DFT results

[r2SCAN] Rh (Fm-3m), under a constant hydrostatic pressure of 8 GPa, in tension along [111], other stresses relaxed, stress and strain counted from the hydrostatic state (remark: run without spin, though a magnetic state lies lower at the highest stress; past the first instability in r2SCAN): transverse strain along [1-10] at 25% tensile strain = -3.4 %, transverse strain along [1-10] at 27.5% tensile strain = -3.7 %
[r2SCAN] SiO2 (P3121), α-quartz structure, in compression along [2-1-10], other stresses relaxed: strain perpendicular to both the compression axis and [01-10] at 0.8% axial shortening = 0.1 %, strain perpendicular to both the compression axis and [01-10] at 2% axial shortening = 0.2 %, strain perpendicular to both the compression axis and [01-10] at 4% axial shortening = 0.3 %, strain perpendicular to both the compression axis and [01-10] at 6% axial shortening = 0.4 %, strain perpendicular to both the compression axis and [01-10] at 8% axial shortening = 0.4 %, strain perpendicular to both the compression axis and [01-10] at 10% axial shortening = 0.5 %
[r2SCAN] Ir (Fm-3m), in tension along [221], other stresses relaxed (remark: past the first instability in r2SCAN): transverse strain along [1-10] at 7.5% tensile strain = -1.0 %, transverse strain along [1-10] at 8.8% tensile strain = -1.2 %, transverse strain along [1-10] at 10% tensile strain = -1.4 %, transverse strain along [1-10] at 11.2% tensile strain = -1.6 %, transverse strain along [1-10] at 12.5% tensile strain = -1.8 %
[r2SCAN] Al2O3 (R-3c), corundum-type structure, in tension along [10-11], other stresses relaxed: transverse strain along [-12-10] at 1% tensile strain = -0.1 %, transverse strain along [-12-10] at 2.5% tensile strain = -0.2 %, transverse strain along [-12-10] at 5% tensile strain = -0.4 %, transverse strain along [-12-10] at 7.5% tensile strain = -0.4 %, transverse strain along [-12-10] at 10% tensile strain = -0.3 %, transverse strain along [-12-10] at 12.5% tensile strain = 0.0 %
[r2SCAN] GaAs (F-43m), under a constant hydrostatic pressure of 4 GPa, in tension along [100], other stresses relaxed, stress and strain counted from the hydrostatic state: transverse strain ε⊥ orthogonal to [010] and the load under an applied tensile strain of 15% = -3.8 %, transverse strain ε⊥ orthogonal to [010] and the load under an applied tensile strain of 17.5% = -4.2 %, transverse strain ε⊥ orthogonal to [010] and the load under an applied tensile strain of 20% = -4.6 %, transverse strain ε⊥ orthogonal to [010] and the load under an applied tensile strain of 22.5% = -5.0 %, transverse strain ε⊥ orthogonal to [010] and the load under an applied tensile strain of 25% = -5.4 %, transverse strain ε⊥ orthogonal to [010] and the load under an applied tensile strain of 27.5% = -6.0 %
[r2SCAN] Ru (P63/mmc), under a constant hydrostatic tension of 2 GPa, in tension along [0001], other stresses relaxed, stress and strain counted from the hydrostatic state: transverse strain ε⊥ orthogonal to [2-1-10] and the load under an applied tensile strain of 1% = -0.2 %, transverse strain ε⊥ orthogonal to [2-1-10] and the load under an applied tensile strain of 2.5% = -0.5 %, transverse strain ε⊥ orthogonal to [2-1-10] and the load under an applied tensile strain of 5% = -1.0 %
[r2SCAN] NiSi (Pnma), MnP-type structure, axes b < a < c, in compression along [001], other stresses relaxed: strain perpendicular to both the compression axis and [100] at 0.8% axial shortening = 0.6 %, strain perpendicular to both the compression axis and [100] at 2% axial shortening = 1.4 %, strain perpendicular to both the compression axis and [100] at 4% axial shortening = 2.8 %, strain perpendicular to both the compression axis and [100] at 6% axial shortening = 4.1 %, strain perpendicular to both the compression axis and [100] at 8% axial shortening = 5.7 %, strain perpendicular to both the compression axis and [100] at 9% axial shortening = 6.6 %
[r2SCAN] SrTiO3 (Pm-3m), cubic perovskite structure, in tension along [110], other stresses relaxed (remark: in r2SCAN the structure is unstable, or nearly so, even before it's strained; run without spin, though a magnetic state lies lower at the highest stress): transverse strain along [001] at 1% tensile strain = -0.2 %, transverse strain along [001] at 2.5% tensile strain = -0.6 %, transverse strain along [001] at 5% tensile strain = -1.1 %, transverse strain along [001] at 7.5% tensile strain = -1.6 %, transverse strain along [001] at 10% tensile strain = -2.1 %, transverse strain along [001] at 12.5% tensile strain = -2.5 %
[r2SCAN] In (I4/mmm), body-centred tetragonal structure, in tension along [001], other stresses relaxed (remark: in r2SCAN the structure is unstable, or nearly so, even before it's strained): transverse strain ε⊥ orthogonal to [100] and the load under an applied tensile strain of 1% = -0.4 %, transverse strain ε⊥ orthogonal to [100] and the load under an applied tensile strain of 2.5% = -1.0 %, transverse strain ε⊥ orthogonal to [100] and the load under an applied tensile strain of 5% = -1.9 %, transverse strain ε⊥ orthogonal to [100] and the load under an applied tensile strain of 7.5% = -2.7 %, transverse strain ε⊥ orthogonal to [100] and the load under an applied tensile strain of 10% = -3.4 %, transverse strain ε⊥ orthogonal to [100] and the load under an applied tensile strain of 12.5% = -4.0 %
[r2SCAN] TiN (Fm-3m), in tension along [111], other stresses relaxed (remark: past the first instability in r2SCAN): transverse strain ε⊥ orthogonal to [1-10] and the load under an applied tensile strain of 47.5% = -4.5 %
[r2SCAN] Ta (Im-3m), under a constant hydrostatic pressure of 8 GPa, in tension along [100], other stresses relaxed, stress and strain counted from the hydrostatic state: transverse strain ε⊥ orthogonal to [010] and the load under an applied tensile strain of 1% = -0.4 %, transverse strain ε⊥ orthogonal to [010] and the load under an applied tensile strain of 2.5% = -0.9 %, transverse strain ε⊥ orthogonal to [010] and the load under an applied tensile strain of 5% = -1.7 %, transverse strain ε⊥ orthogonal to [010] and the load under an applied tensile strain of 7.5% = -2.6 %, transverse strain ε⊥ orthogonal to [010] and the load under an applied tensile strain of 10% = -3.4 %, transverse strain ε⊥ orthogonal to [010] and the load under an applied tensile strain of 12.5% = -4.2 %
[r2SCAN] W (Im-3m), in tension along [100], other stresses relaxed: transverse strain ε⊥ orthogonal to [010] and the load under an applied tensile strain of 1% = -0.3 %, transverse strain ε⊥ orthogonal to [010] and the load under an applied tensile strain of 2.5% = -0.7 %, transverse strain ε⊥ orthogonal to [010] and the load under an applied tensile strain of 5% = -1.3 %, transverse strain ε⊥ orthogonal to [010] and the load under an applied tensile strain of 7.5% = -2.0 %, transverse strain ε⊥ orthogonal to [010] and the load under an applied tensile strain of 10% = -2.7 %, transverse strain ε⊥ orthogonal to [010] and the load under an applied tensile strain of 12.5% = -3.6 %
[r2SCAN] TaN (P-6m2), WC-type structure, under a constant hydrostatic pressure of 8 GPa, in tension along [0001], other stresses relaxed, stress and strain counted from the hydrostatic state: transverse strain ε⊥ orthogonal to [2-1-10] and the load under an applied tensile strain of 1% = -0.2 %, transverse strain ε⊥ orthogonal to [2-1-10] and the load under an applied tensile strain of 2.5% = -0.4 %, transverse strain ε⊥ orthogonal to [2-1-10] and the load under an applied tensile strain of 5% = -0.8 %, transverse strain ε⊥ orthogonal to [2-1-10] and the load under an applied tensile strain of 7.5% = -1.1 %, transverse strain ε⊥ orthogonal to [2-1-10] and the load under an applied tensile strain of 10% = -1.4 %, transverse strain ε⊥ orthogonal to [2-1-10] and the load under an applied tensile strain of 12.5% = -1.6 %
[r2SCAN] Ga2O3 (C2/m), β-gallia-type structure, axes b < c < a, β = 104°, in tension along [001], other stresses relaxed: transverse strain ε⊥ orthogonal to [010] and the load under an applied tensile strain of 8.1% = -6.8 %, transverse strain ε⊥ orthogonal to [010] and the load under an applied tensile strain of 8.4% = -7.7 %, transverse strain ε⊥ orthogonal to [010] and the load under an applied tensile strain of 8.8% = -8.5 %, transverse strain ε⊥ orthogonal to [010] and the load under an applied tensile strain of 10% = -10.9 %
[r2SCAN] CoSi2 (Fm-3m), fluorite-type structure, in tension along [110], other stresses relaxed: transverse strain ε⊥ orthogonal to [001] and the load under an applied tensile strain of 1% = 0.0 %, transverse strain ε⊥ orthogonal to [001] and the load under an applied tensile strain of 2.5% = -0.1 %, transverse strain ε⊥ orthogonal to [001] and the load under an applied tensile strain of 5% = -0.1 %, transverse strain ε⊥ orthogonal to [001] and the load under an applied tensile strain of 7.5% = -0.2 %, transverse strain ε⊥ orthogonal to [001] and the load under an applied tensile strain of 10% = -0.2 %, transverse strain ε⊥ orthogonal to [001] and the load under an applied tensile strain of 12.5% = -0.3 %
[r2SCAN] MoSi2 (I4/mmm), C11b structure, in tension along [111], other stresses relaxed: transverse strain along [1-10] at 1% tensile strain = -0.2 %, transverse strain along [1-10] at 2.5% tensile strain = -0.4 %, transverse strain along [1-10] at 5% tensile strain = -0.8 %, transverse strain along [1-10] at 7.5% tensile strain = -1.1 %, transverse strain along [1-10] at 10% tensile strain = -1.5 %
[r2SCAN] TiSi2 (Fddd), C54 structure, axes b < a < c, in tension along [110], other stresses relaxed: transverse strain along [001] at 17.5% tensile strain = -1.3 %
[r2SCAN] Cu (Fm-3m), in compression along [110], other stresses relaxed (remark: past the first instability in r2SCAN): ε_trans along [001] at ε_axial = −20% = 12.6 %, ε_trans along [001] at ε_axial = −22% = 14.5 %, ε_trans along [001] at ε_axial = −24% = 14.7 %, ε_trans along [001] at ε_axial = −26% = 16.9 %, ε_trans along [001] at ε_axial = −28% = 16.8 %, ε_trans along [001] at ε_axial = −30% = 19.0 %
[r2SCAN] GaN (P63mc), wurtzite structure, under a constant hydrostatic pressure of 8 GPa, in tension along [0001], other stresses relaxed, stress and strain counted from the hydrostatic state: transverse strain ε⊥ orthogonal to [2-1-10] and the load under an applied tensile strain of 15% = -1.8 %, transverse strain ε⊥ orthogonal to [2-1-10] and the load under an applied tensile strain of 15.8% = -1.7 %, transverse strain ε⊥ orthogonal to [2-1-10] and the load under an applied tensile strain of 17.5% = -1.7 %, transverse strain ε⊥ orthogonal to [2-1-10] and the load under an applied tensile strain of 20% = -1.3 %
[r2SCAN] Si (Fd-3m), ordered alloy with As on 1 of 32 Si sites, neutral Si31As cell of symmetry I-43m, in tension along [111], other stresses relaxed (remark: run without spin, though a magnetic state lies lower at the highest stress): transverse strain ε⊥ orthogonal to [1-10] and the load under an applied tensile strain of 1% = -0.2 %, transverse strain ε⊥ orthogonal to [1-10] and the load under an applied tensile strain of 2.5% = -0.5 %, transverse strain ε⊥ orthogonal to [1-10] and the load under an applied tensile strain of 5% = -0.9 %, transverse strain ε⊥ orthogonal to [1-10] and the load under an applied tensile strain of 7.5% = -1.2 %, transverse strain ε⊥ orthogonal to [1-10] and the load under an applied tensile strain of 10% = -1.4 %, transverse strain ε⊥ orthogonal to [1-10] and the load under an applied tensile strain of 12.5% = -1.6 %
[r2SCAN] InP (F-43m), periodically ordered alloy containing 1 Sc_In per 8 In lattice sites, neutral In7ScP8 cell of symmetry F-43m, in tension along [111], other stresses relaxed: transverse strain along [1-10] at 15% tensile strain = -2.6 %, transverse strain along [1-10] at 16.8% tensile strain = -2.7 %, transverse strain along [1-10] at 17.5% tensile strain = -2.7 %, transverse strain along [1-10] at 18.8% tensile strain = -2.6 %, transverse strain along [1-10] at 20% tensile strain = -2.5 %
[r2SCAN] NiAl (Pm-3m), in tension along [111], other stresses relaxed: transverse strain along [1-10] at 1% tensile strain = -0.2 %, transverse strain along [1-10] at 2.5% tensile strain = -0.5 %, transverse strain along [1-10] at 5% tensile strain = -1.0 %, transverse strain along [1-10] at 7.5% tensile strain = -1.4 %, transverse strain along [1-10] at 10% tensile strain = -1.9 %, transverse strain along [1-10] at 12.5% tensile strain = -2.4 %
[r2SCAN] Mo (Im-3m), in compression along [111], other stresses relaxed (remark: past the first instability in r2SCAN): ε_trans along [1-10] at ε_axial = −12% = 4.2 %, ε_trans along [1-10] at ε_axial = −14% = 5.1 %, ε_trans along [1-10] at ε_axial = −16% = 6.0 %, ε_trans along [1-10] at ε_axial = −18% = 7.2 %, ε_trans along [1-10] at ε_axial = −20% = 8.5 %, ε_trans along [1-10] at ε_axial = −22% = 9.6 %
[r2SCAN] AlN (P63mc), ordered alloy with In on 1 of 8 Al sites, wurtzite structure, neutral Al7InN8 cell of symmetry P3m1, in tension along [0001], other stresses relaxed: transverse strain ε⊥ orthogonal to [2-1-10] and the load under an applied tensile strain of 1% = -0.2 %, transverse strain ε⊥ orthogonal to [2-1-10] and the load under an applied tensile strain of 2.5% = -0.5 %, transverse strain ε⊥ orthogonal to [2-1-10] and the load under an applied tensile strain of 5% = -0.9 %, transverse strain ε⊥ orthogonal to [2-1-10] and the load under an applied tensile strain of 7.5% = -1.2 %, transverse strain ε⊥ orthogonal to [2-1-10] and the load under an applied tensile strain of 10% = -1.3 %, transverse strain ε⊥ orthogonal to [2-1-10] and the load under an applied tensile strain of 12.5% = -1.5 %
[r2SCAN] RuAl (Pm-3m), under a constant hydrostatic pressure of 4 GPa, in tension along [100], other stresses relaxed, stress and strain counted from the hydrostatic state: transverse strain ε⊥ orthogonal to [010] and the load under an applied tensile strain of 1% = -0.3 %, transverse strain ε⊥ orthogonal to [010] and the load under an applied tensile strain of 2.5% = -0.8 %, transverse strain ε⊥ orthogonal to [010] and the load under an applied tensile strain of 5% = -1.5 %, transverse strain ε⊥ orthogonal to [010] and the load under an applied tensile strain of 7.5% = -2.2 %, transverse strain ε⊥ orthogonal to [010] and the load under an applied tensile strain of 10% = -2.8 %, transverse strain ε⊥ orthogonal to [010] and the load under an applied tensile strain of 12.5% = -3.4 %
[r2SCAN] LiTaO3 (R3c), LiNbO3-type structure, in tension along [10-11], other stresses relaxed: transverse strain ε⊥ orthogonal to [-12-10] and the load under an applied tensile strain of 1% = -0.2 %, transverse strain ε⊥ orthogonal to [-12-10] and the load under an applied tensile strain of 2.5% = -0.5 %, transverse strain ε⊥ orthogonal to [-12-10] and the load under an applied tensile strain of 5% = -0.9 %, transverse strain ε⊥ orthogonal to [-12-10] and the load under an applied tensile strain of 7.5% = -1.2 %, transverse strain ε⊥ orthogonal to [-12-10] and the load under an applied tensile strain of 8.8% = -1.0 %, transverse strain ε⊥ orthogonal to [-12-10] and the load under an applied tensile strain of 10% = -0.9 %
[r2SCAN] Al (Fm-3m), in compression along [110], other stresses relaxed (remark: past the first instability in r2SCAN): strain perpendicular to both the compression axis and [001] at 25% axial shortening = 12.0 %
[r2SCAN] C (Fd-3m), in compression along [110], other stresses relaxed: ε_trans along [001] at ε_axial = −0.8% = 0.1 %, ε_trans along [001] at ε_axial = −2% = 0.2 %, ε_trans along [001] at ε_axial = −4% = 0.5 %, ε_trans along [001] at ε_axial = −6% = 0.7 %, ε_trans along [001] at ε_axial = −8% = 0.9 %, ε_trans along [001] at ε_axial = −10% = 1.2 %
[r2SCAN] Si3N4 (P63/m), β-Si3N4-type structure, in compression along [2-1-10], other stresses relaxed: strain perpendicular to both the compression axis and [0001] at 0.8% axial shortening = 0.3 %, strain perpendicular to both the compression axis and [0001] at 2% axial shortening = 0.8 %, strain perpendicular to both the compression axis and [0001] at 4% axial shortening = 1.7 %, strain perpendicular to both the compression axis and [0001] at 6% axial shortening = 2.5 %, strain perpendicular to both the compression axis and [0001] at 8% axial shortening = 3.3 %, strain perpendicular to both the compression axis and [0001] at 10% axial shortening = 4.0 %
[r2SCAN] SiC (F-43m), in tension along [110], other stresses relaxed: transverse strain ε⊥ orthogonal to [001] and the load under an applied tensile strain of 30% = 1.0 %, transverse strain ε⊥ orthogonal to [001] and the load under an applied tensile strain of 32.5% = 0.9 %, transverse strain ε⊥ orthogonal to [001] and the load under an applied tensile strain of 35% = 0.8 %, transverse strain ε⊥ orthogonal to [001] and the load under an applied tensile strain of 37.5% = 0.8 %
[r2SCAN] Pd2Al3 (P-3m1), D513 structure, in tension along [0001], other stresses relaxed: transverse strain ε⊥ orthogonal to [2-1-10] and the load under an applied tensile strain of 1% = -0.2 %, transverse strain ε⊥ orthogonal to [2-1-10] and the load under an applied tensile strain of 2.5% = -0.6 %, transverse strain ε⊥ orthogonal to [2-1-10] and the load under an applied tensile strain of 5% = -1.3 %, transverse strain ε⊥ orthogonal to [2-1-10] and the load under an applied tensile strain of 7.5% = -1.9 %, transverse strain ε⊥ orthogonal to [2-1-10] and the load under an applied tensile strain of 10% = -2.6 %, transverse strain ε⊥ orthogonal to [2-1-10] and the load under an applied tensile strain of 12.5% = -3.3 %
[r2SCAN] NbN (Fm-3m), in tension along [110], other stresses relaxed (remark: in r2SCAN the structure is unstable, or nearly so, even before it's strained): transverse strain along [001] at 7.2% tensile strain = -0.9 %, transverse strain along [001] at 7.5% tensile strain = -0.9 %